[a dielectric-dependent hybrid with spin–orbit coupling] LaAlO3/YAl0.75Sc0.25O3 on LaAlO3(001) (remark: this method failed a lab check: barrier for electrons): conduction band discontinuity ΔE_c (positive if higher in the second layer) = 1.625 eV
[HSE06 with spin–orbit coupling] Hg0.5Zn0.3125Mg0.1875Se/Cd0.875Mg0.125S0.25Se0.75 on ZnTe(110): conduction band discontinuity ΔE_c (positive if higher in the second layer) = 0.477 eV, valence band discontinuity ΔE_v (positive if higher in the first layer) = 0.323 eV, theoretical bandgap of the first layer = 0.880 eV, theoretical bandgap of the second layer = 1.680 eV